Calculated properties

As1 Pd2 Sb1 Sr2 [C2/m, #12] was studied in DFT-r2SCAN, where its average nearest-neighbor distance around Sb (CN = 3) equals 2.619 Å and its average nearest-neighbor distance around As (CN = 3) equals 2.468 Å.